{"compound": "Sc2InAl2N5(010)", "space_group": "Imm2", "system": "6.6-Å-thick slab", "method": "HSE06", "ionization potential [eV]": 4.64}